{"compound": "Li₂UTe₃", "space_group": "C2/m", "system": "(010) surface plane, 12.7 Å film", "method": "GGA-PBEsol", "IP [eV]": 4.20}